Calculated properties

We ran optB88-vdW//rev-vdW-DF2 on the loss of one H atom from adsorbed NH2NH to the Ir(211) surface, leaving NHNH* and H* (remark: the same calculation in rev-vdW-DF2 missed its lab check) and found that its ETS − EIS, with the adsorbed reactant as initial state is 0.77 eV. We ran optB88-vdW//rev-vdW-DF2 on BH2OC(CH3)(CHC(CH3)(O))* → acac* + BH2* on Ru(0001) (acac: acetylacetonate) (remark: the same calculation in rev-vdW-DF2 missed its lab check) and found that its ETS − EIS, with the adsorbed reactant as initial state is 1.01 eV and its transition-state level on the energy profile, with the gas-phase reactant as zero is -1.49 eV. When the decomposition of adsorbed SiI2N(C(CH3)(NCH(CH3)2))(CH(CH3)2) to adsorbed N,N'-diisopropylacetamidinate and adsorbed SiI2 on the silicon-terminated (111) surface of NiSi2 (iPr-amd: N,N'-diisopropylacetamidinate) is calculated with r2SCAN+rVV10//rev-vdW-DF2 (remark: the same calculation in rev-vdW-DF2 missed its lab check; a reactant or product has no intact minimum; further bonds break past the saddle), the ETS − EIS, with the adsorbed reactant as initial state is 0.86 eV. When dissociation of adsorbed Mo(NO) into Mo* and NO* on Mo(321) is calculated with RPBE//rev-vdW-DF2 (remark: a ligand is bound by another atom than usual), the ETS − EIS, with the adsorbed reactant as initial state is 0.53 eV. We ran rev-vdW-DF2 on the surface reaction SiHF* → SiH* + F* on the Si-terminated MnP-type RhSi(011) surface (axes b < a < c) (remark: this method missed its lab check) and found that its ETS − EIS, with the adsorbed reactant as initial state is 0.46 eV. We ran rev-vdW-DF2 on the reaction cyclo[CCHCHCHCHCH]* → CHCHCHCHCHC* on Ru/Si-terminated CsCl-type RuSi(110) (remark: this method missed its lab check) and found that its ETS − EIS, with the adsorbed reactant as initial state is 1.51 eV. When the reaction CHCC* → CH* + C2* on Mo/Si-terminated tetragonal MoSi2(110) is calculated with RPBE//rev-vdW-DF2 (remark: the saddle has no imaginary mode on a rigid slab; a much lower path may exist), the ETS − EIS, with the adsorbed reactant as initial state is 1.38 eV. We ran r2SCAN+rVV10//rev-vdW-DF2 on CH4* → CH3* + H* on the Si/Ti-terminated C54-TiSi2(131) surface (lattice parameters a < b < c) (remark: the same calculation in rev-vdW-DF2 missed its lab check) and found that its ETS − EIS, with the adsorbed reactant as initial state is 1.01 eV and its transition-state level on the energy profile, with the gas-phase reactant as zero is 0.50 eV. When the dissociation of adsorbed AlCl2F into adsorbed AlClF and Cl on the Al/Ir-terminated IrAl(110) surface is calculated with RPBE//rev-vdW-DF2, the ETS − EIS, with the adsorbed reactant as initial state is 0.42 eV and the transition-state level on the energy profile, with the gas-phase reactant as zero is -0.89 eV. We ran RPBE//rev-vdW-DF2 on cleavage of SiH2CH2CHCH2* into CH2CHCH2* and SiH2* on PtSi(011) terminated by Si (axis convention b < a < c) and found that its ETS − EIS, with the adsorbed reactant as initial state is 0.77 eV. When the reaction Ti(NH2)(HF)F2* → Ti(NH2)F2* + HF* on N/Ti-terminated TiN(100) is calculated with RPBE//rev-vdW-DF2 (remark: freeing the products takes more than this barrier; a reactant or product has no intact minimum), the ETS − EIS, with the adsorbed reactant as initial state is 0.00 eV. When the dissociation of adsorbed CH2N into adsorbed HCN and H on the Co/Si-terminated CoSi(100) surface is calculated with RPBE//rev-vdW-DF2, the ETS − EIS, with the adsorbed reactant as initial state is 0.89 eV. We ran RPBE//rev-vdW-DF2 on the reaction CH3CH2CH2CH2* → CH3CH2CH2CH* + H* on Si-terminated Mo3Si(110) and found that its ETS − EIS, with the adsorbed reactant as initial state is 0.97 eV. When the loss of one H atom from adsorbed CH2CHCCH to the Rh(211) surface, leaving CHCHCCH* and H* is calculated with rev-vdW-DF2 (remark: this method missed its lab check), the ETS − EIS, with the adsorbed reactant as initial state is 0.56 eV and the transition-state level on the energy profile, with the gas-phase reactant as zero is -3.36 eV. When the elementary step CH3CH2CHC* + * → CH3CHCHC* + H* on CoSi2(111) with Si termination is calculated with r2SCAN+rVV10//rev-vdW-DF2 (remark: the same calculation in rev-vdW-DF2 missed its lab check), the ETS − EIS, with the adsorbed reactant as initial state is 0.94 eV. When the decomposition of adsorbed Mo(NH2)I to adsorbed MoI and NH2 over the Mo/N-terminated (001) surface of β-Mo2N is calculated with r2SCAN+rVV10//rev-vdW-DF2 (remark: the same calculation in rev-vdW-DF2 missed its lab check; the program warned about an electronic state), the ETS − EIS, with the adsorbed reactant as initial state is 1.16 eV.